HSE06 gives a B dopant on a Ge site in orthorhombic copper germanium selenide (1 in 5) a density of states within about 0.4 eV of the Fermi level of 0.163 states/eV per atom. optB86b-vdW predicts that the (001) surface of orthorhombic MnAu₂Sn₆ in Immm (14.3 Å film) (remark: doubtful) has a density of states within about 0.2 eV of the Fermi level of 0.498 states/eV per atom. r2SCAN+SOC predicts that a neutral vacancy on the Ca sublattice in tetragonal ordered Ba₁.₅Ca₀.₅Mg in P4/mmm (24-atom cell, from the pure elements) (remark: doubtful: it includes the strain energy of another functional's geometry) has a formation energy of 0.83 eV. OFR2 predicts that TiMo2Si2C5 in P3m1 has a density of states within about 0.4 eV of the Fermi level of 0.505 states/eV per atom.